Crystal, Symmetry, System, Functional, Calculated band gap E_g [eV]
TiZr2Cu, P4mm, on the lattice of TiMo2Cu, HSE06, 0.00